Simulation summary

| compound | symmetry | system | lab value | method | result |
|---|---|---|---|---|---|
| chalcopyrite AgAlTe2 | - | at 4.5 GPa | AgAlTe2 (chalcopyrite, I-42d) at ambient pressure: band gap = 2.27 eV (300 K) | DD-r2SCANH | theoretical smallest direct gap 2.627 eV |
| Li2SnGeTe4 | Cm | - | - | HSE06 | theoretical smallest direct gap 1.225 eV; hole mass (harmonic mean over directions) 0.424 m_e |
| Xe | Im-3m | - | Xe (solid, Fm-3m): band gap = 9.3 eV (55 K) | MN15 | theoretical smallest direct gap 7.835 eV |
| Al3N2As | Cmc21 | +0.75% biaxial strain in the (001) plane | - | r2SCAN | theoretical smallest direct gap 2.579 eV |